{"formula": "AlGa3Sn4O14", "sg": "P1", "case": "in the AlGa3Ge4O14 lattice", "xc": "HSE06", "remark": "doubtful: a control may not isolate what it is meant to, or may not be quite as described", "computed smallest direct gap [eV]": 2.983}
{"formula": "PbSO3", "sg": "P21/m", "xc": "r²SCAN", "directionally averaged hole effective mass (harmonic mean) [m₀]": 2.480}
{"formula": "In3PAs2", "sg": "I-4m2", "xc": "r²SCAN", "unit cell dimension a [Å]": 4.274, "lattice parameter c [Å]": 18.10, "theoretical density [g cm⁻³]": 5.277, "mean nearest-neighbour distance [Å]": 2.606}
{"formula": "CdZn6Se7", "sg": "R3m", "xc": "Stillinger-Weber (force field)", "remark": "without LO-TO splitting", "ω_max(Γ) [cm⁻¹]": 333}
{"formula": "AgCd5", "sg": "I4/mcm", "xc": "r²SCAN", "volume [Å^3/atom]": 22}
{"formula": "PtSe2", "sg": "P63/mmc", "xc": "HSE06", "remark": "doubtful: it includes the strain energy of another functional's geometry", "E_form [eV per atom]": 0.0}
{"formula": "Mn2Pt10AsP", "sg": "I4/mmm", "case": "opposite spins on successive (101) layers", "xc": "TPSS", "total magnetic moment per atom [μB per atom]": 0.0}
{"formula": "PtRe2Se2Te4", "sg": "P-6m2", "xc": "r²SCAN", "average DOS within approximately ±0.2 eV of the Fermi level [states/eV per atom]": 0.589, "spin polarization near the Fermi level [%]": 22.54, "max. atomic spin moment ms [Bohr magnetons]": 0.904}